Computed values

PBE gives Dy3Cu3Sb4 [I-43d] a density of 8.78 g/cm³ and an energy above competing phases of -27 meV/atom.
r2SCAN predicts that SrMgZnN₂ [P3m1] has an electronic permittivity by r2SCAN of 6.21.
r2SCAN predicts that K2IrO4 [I4/mmm] has a calculated band gap of 0.0 eV.
r2SCAN+rVV10 gives K₂LiCoCl₆ [Fm3̄m] a density of 2.73 g/cm³ and a cohesive energy of 3.34 eV/atom.
r2SCAN+D4 gives N₂S₃Br₂ [P2₁] a density of 2.86 g/cm³ and an energy above competing phases of 346 meV/atom.
r2SCAN gives Gd4W4Os11 [R-3m] a shear modulus of 77 GPa and a Young's modulus of 208 GPa.
r2SCAN+U predicts that Rb2KFeF5 [P-421m] has a calculated least direct gap of 2.63 eV.
r2SCAN+rVV10 gives Cu₃PtTe₂I₃ [P3̄m1] a density of 7.10 g/cm³, an energy above competing phases of 26 meV/atom and a cohesive energy of 3.34 eV/atom.
r2SCAN predicts that UTi2Ta2N5 [R-3m] has a volume of 11 Å³ per atom.
r2SCAN+rVV10 predicts that Cu₂MgSnS₄ [I4̄2m] has a volume of 20 Å³ per atom.
r2SCAN+rVV10 predicts that CrS [Fm3̄m] has a formation energy of -0.9 eV per atom. In the lab, CrS (monoclinic, C2/c) shows a formation enthalpy of -155.6 kJ/mol (298 K).
r2SCAN+U gives SrLaCoO₄ [P1̄] a formation energy of -2.7 eV per atom.
r2SCAN predicts that ScMgCuHg [P4/nmm] (spin-unpolarized) has a volume of 18 Å³ per atom.
r2SCAN+rVV10 gives Bi2Pd5O8 [P-4m2] a bulk modulus of 145 GPa.
r2SCAN gives Li₅AuAs₂ [P6₃/mmc] a volume of 17 Å³ per atom.
r2SCAN+rVV10 predicts that NaNi₂GeAs [P4/nmm] has a volume of 16 Å³ per atom.